ThCdSe3 (space group Cmcm) by HSE06 hybrid DFT => calculated electronic band gap 1.7 eV
PbZrO3 (space group P4mm), +1% (001) biaxial strain by rev-vdW-DF2 => calculated electronic band gap 2.2 eV
GaTe, nanosheet by PBE0@PBE => calculated electronic band gap 2.7 eV
In4AlGa3N7P (space group Pm), +4.5% (001) biaxial strain by r2SCAN meta-GGA (remark: doubtful: so small a gap may close between the k-points) => calculated electronic band gap 0.1 eV